DFT results

gas-phase dissociation Ti(MeCp)F3 → TiF3 + MeCp | PBE0-D3(BJ)//ωB97X-D3(BJ) (remark: not checked against measurements) | bond dissociation energy (BDE) at 0 K 3.06 eV
non-crystalline In-Ga oxide of metal composition In:Ga = 3:1, Ga atom (bonded to 4 O at 1.82 to 1.89 Å), defect-free, quenched sample 3 | HSE06 on r2SCAN geometries (remark: such values missed their lab check; a learned potential made the glass) | nuclear quadrupole coupling constant C_Q of ⁷¹Ga 21.9 MHz
the gas-phase protolysis CoCp(CO)2 + HI → CoI(CO)2 + CpH | ωB97M-V//ωB97X-D3(BJ) (remark: this method missed its lab check on activation energies) | activation enthalpy ΔH‡ at 298 K for the triplet pathway from isolated reactants 56.6 kJ/mol
gas-phase dissociative ionization e⁻ + InCl2(Me-amd) → InCl2⁺ + Me-amd + 2 e⁻, Me-amd: N,N'-dimethylacetamidinato | B2GP-PLYP-D3(BJ)//ωB97X-D3(BJ) (remark: not checked against measurements) | thermochemical onset at 0 K 11.80 eV
amorphous oxide with a metal composition of In:Ga:Zn = 1:1:2, Zn atom (bonded to 4 O at 1.93 to 2.09 Å) (the higher in coupling of 2 such), defect-free, quenched sample 6 | r2SCAN with semicore states (remark: such values missed their lab check; a learned potential made the glass) | ⁶⁷Zn quadrupolar coupling constant C_Q 33.1 MHz
wurtzite aluminum nitride, N antisite on the Al site (N_Al), charge +1, spin 1/2, about Cs symmetry, nucleus: Al with 4 N at 1.86 to 2.09 Å, 3.09 Å from the atom with the most spin, mean of 2 alike | PBEsol on HSE06 geometries (remark: the isotropic part lacks core polarization) | a_iso(²⁷Al) 4.35 MHz | ²⁷Al anisotropic hyperfine constant b (A∥ = a + 2b) 0.97 MHz
cubic nickel monoaluminide (space group Pm3̄m), free-standing (110) nanofilm (thickness 1.82 nm), 9 atomic layers, with 8.6 N atoms/nm² adsorbed in an ordered layer on the top face, 300 K, current along [1-10] | RPBE on rescaled r2SCAN geometries (remark: not checked against measurements) | ballistic conductance per unit width for a Fermi level shift of -0.2 eV 13.8 G₀/nm | ballistic conductance per unit width for a Fermi level shift of -0.1 eV 13.4 G₀/nm | ballistic conductance per unit width for a Fermi level shift of +0.1 eV 13.5 G₀/nm | ballistic conductance per unit width for a Fermi level shift of +0.2 eV 13.3 G₀/nm
the gas-phase dissociative ionization e⁻ + GaH2(NMe2) → GaH(NMe2) + H⁺ + 2 e⁻ | PBE0-D3(BJ)//ωB97X-D3(BJ) (remark: not checked against measurements) | thermochemical onset at 0 K 16.98 eV